Computed values

SiCl4 in I-43m, at 0.5 GPa by DD-r2SCANH => calculated smallest direct gap 10.28 eV
Ti2SnN in P63/mmc, +2% biaxial strain in the (0001) plane by GGA-PBEsol => density of states within about 0.2 eV of the Fermi level 0.687 states/eV per atom, energy relative to the unstrained cell 8.794 meV/atom, mean in-plane stress, positive in tension 5.342 GPa
K2UO4 in I4/mmm by revTPSS => calculated smallest direct gap 2.083 eV
niobium rhodium aluminum antimonide (Nb2Rh2AlSb) in I-42d by r²SCAN => elastic Debye temperature 382.4 K
Hf4SiC3 in P6_3/mmc by GGA-PBEsol (remark: doubtful) => density of states within about 0.4 eV of the Fermi level 0.199 states/eV per atom
Ba2OHI in P-1, P-1 order with 57% unlike pairs by r2SCAN50 (remark: doubtful: it includes the strain energy of another functional's geometry) => energy relative to the C2/m order -1.010 meV/atom
Ti-Hf-Cr compound TiHfCr in Imma by LDA => density of states within about 0.2 eV of the Fermi level 1.592 states/eV per atom
Al6Se5S in P3m1, at 2 GPa by HSE06+D3 => calculated smallest direct gap 3.149 eV, hole mass (harmonic mean over directions) 0.427 m_e